- chalcopyrite GaAgTe2: HSE12s theoretical E_gap 1.28 eV [experiment: band gap 1.32 eV (chalcopyrite, 300 K)]